Computed values

DFT-HSE06 run on near-interfacial V_O defect with one H atom added, a-Al2O3 on a-InGa3Zn2O8, depth in a-Al2O3 = 1.2 Å, relative to interface 1 (remark: one site in one model; a nearby site is lower; a lower state of another sort isn't counted; includes a wider rearrangement of the stack; a lower structure may be missing; the passivant doesn't stay bonded at the defect; its depth differs with its charge; not checked against measurements) finished: reaction energy of passivation with H2 as the atomic reservoir, EF at midgap of amorphous InGa3Zn2O8 (negative if exothermic) = -1.85 eV
ωB97X-D3(BJ) run on gaseous ScCp⁻, doublet, anion of: (cyclopentadienyl)scandium finished: charge on the Sc atom from Hirshfeld population analysis (HPA) = -0.51 e, Cp ligand charge (Hirshfeld) = -0.49 e, Hirshfeld spin population ρ_spin(Sc) = 0.88, cyclopentadienyl ligand spin population from Hirshfeld analysis = 0.12
transition-state theory on RPBE//r²SCAN+rVV10 run on bare Mo(110) surface, reaction WF4* → WF3* + F* (further dissociation; following WF6 → WF5* + F* and then WF5* → WF4* + F*; the grafted W is bonded to four Mo of the surface), A = 1.12 nm² per surface cell (remark: not checked against measurements) finished: log k (base 10, s⁻¹), 100 °C = 2.9, log k (base 10, s⁻¹), 200 °C = 5.0, log k (base 10, s⁻¹), 300 °C = 6.3, log k (base 10, s⁻¹), 400 °C = 7.2
ωB97M-V//r²SCAN+rVV10 run on β-Si3N4(0001) with 6.0 OH and 6.0 NH per nm², carrying the product of Mo(CO)6 → Mo(CO)5* + CO, reaction Mo(CO)5* + H2 → Mo(CO)4(H2)* + CO, A = 1.50 nm² per cell (remark: not checked against measurements; the slab has a lower form) finished: reaction energy to the adsorbed products, relative to the separated reactants = 0.49 eV, reaction energy between isolated reactants and isolated products = 0.71 eV, product desorption energy = 0.22 eV
HISS run on extra O atom at an interstitial site near the amorphous HfO2/amorphous In3GaZn2O8 interface, 1.8 Å into the amorphous In3GaZn2O8 from interface 1, bonded to 1 Hf + 1 O at charge +2, bonded to 1 Hf + 2 Zn at charge -2, Fermi level at the VBM of amorphous In3GaZn2O8, against O2 molecules (remark: one site in one model; its depth differs with its charge; not checked against measurements) finished: formation energy (q = +2) = -1.09 eV, formation energy (q = +1) = -0.22 eV, formation energy (q = -1) = 3.20 eV, formation energy (q = -2) = 4.94 eV
rev-vdW-DF2 run on silver incorporated at one Si lattice site 4.4 Å beneath the Si-terminated (111) surface of TiSi2 (C54), a < b < c setting (remark: this method missed its lab check on pure metals; the clean surface is partly reconstructed) finished: E_sub (Ag replacing Si, solid Ag and Si as references) = 1.91 eV
r²SCAN+rVV10 run on model SiOCH: methylated a-SiO2, 2.8 Si-CH3 nm⁻², 1.4 OH nm⁻², pentanenitrile adsorbed, A = 1.45 nm² per cell (remark: one patch of a glass that a learned potential made; the slab may have a lower form) finished: shortest N–H distance between the molecule and the surface (N in the molecule, H in the surface) = 1.79 Å, net Bader charge of the adsorbed molecule = 0.03 e
r²SCAN+rVV10 + SOC run on substitutional vanadium at the Zr site in free-standing monolayer 1T-ZrSe2 (remark: a shallow level, mostly set by the cell's size; depends on the cell's size; such values missed their lab check) finished: trap level Et − Ev (0/-) = 0.06 eV, trap depth Ec − Et (0/-) = 0.63 eV, (0/-1) transition level referenced to vacuum = -5.78 eV
ωB97M-V//ωB97X-D3(BJ) run on gaseous Ir(CO)2⁺, singlet, cation of: dicarbonyliridium (remark: a ground state's spin is unsure; the ion may have a lower form) finished: triplet energy relative to the singlet (without ZPE) = 0.09 eV
RPBE ΔSCF on r²SCAN+rVV10 geometries run on bare RuAl (110) substrate, Cl atom (bonded to Al) of intact adsorbed AlCl3, areal coverage of 1.00 per square nanometer (remark: its lab check passed, but had no case like this; at best metastable, as a reacted form is lower) finished: Fermi-referenced Cl 2p3/2 XPS binding energy calibrated to a single measured peak = 198.55 eV
rev-vdW-DF2 run on hydrogen-covered 2×1 silicon (001) surface, band of the scissor of BH2 bonded to two Si (one mode per cell) at the reacting site after the step BH3(g) + H* → BH2* + H2(g) (at a surface Si atom), in-plane cell area of 2.4 nm² (remark: the product may have lower forms) finished: wave number (harmonic) = 1044 cm⁻¹
DFT-r2SCAN run on O_N substitution in the TiN(001)/amorphous ZrO2/TiN(001) sandwich containing 5.2 extra O per nm², 4.3 angstrom beneath interface no. 1 within the electrode, bonding partners 6 Ti, 8.6×10¹³ per square centimetre (remark: one site in one model) finished: nearest-neighbor distance of the O atom, to Ti = 2.19 Å, net Bader charge of the O atom = -1.47 e